According to DFT (PBE), a neutral Nb-on-W antisite in WNbS2Se2 (space group P-6m2) (24-atom cell, from the pure elements) (remark: doubtful: it includes the strain energy of another functional's geometry) has a formation energy of -0.95 eV.

According to DFT (r2SCAN), neutral scandium on the barium site in Ba2ScTaO6 (space group P4/mmm, no. 123) (30-atom supercell, elemental reference states) has a formation energy of 0.89 eV.